Calculated properties

1. a-SiO2 (4.1 OH/nm²), C atom (in C7H9O2Si; bonded to H and 2 C; one of 5 alike) of the adsorbed product of the step O-SiPh(OMe)2* + H2O → O-SiPh(OH)(OMe)* + MeOH (earlier: SiPh(OMe)3 binds at O-H and loses OMe as MeOH), coverage 0.69 per nm²: PBEsol ΔSCF on r²SCAN+rVV10 geometries (remark: not checked against measurements; one small patch, and a learned potential made the glass; the surface is metastable, as it has a lower form; the product may have lower forms) core-level C 1s binding-energy shift (relative to C bonded to H and 2 C in gaseous SiPh(OMe)3, a mean over 2 such atoms) -0.38 eV
2. bare monoclinic-phase HfO2 (-111) substrate, C atom (bonded to 2 O and C, and to O of the surface) of intact adsorbed CF3COOH, coverage 0.76 per nm²: HSE06 ΔSCF on r²SCAN+rVV10 geometries (remark: not checked against measurements; at best metastable, as a reacted form is lower; a bond of the surface opens) core-level C 1s binding-energy shift (relative to C bonded to 2 O and C in gaseous CF3COOH) -1.62 eV